DFT results

Calculations on a Ga atom (neighbours O at 1.85, 1.88, 1.95, 1.98 and 2.15 Å; nearest metal Zn at 3.03 Å) in amorphous InGaZnO4 of low density (5.24 g/cm³) (defect-free, quenched sample 2) with HSE06 ΔSCF on r2SCAN geometries (remark: not checked against measurements; a learned potential made the glass) yield a ΔBE(Ga 2p) relative to the Ga mean in the defect-free film of -0.16 eV.